Computed values

Al32O47 in C2 was studied in r2SCAN, where its volume per atom equals 8.6 A^3/atom.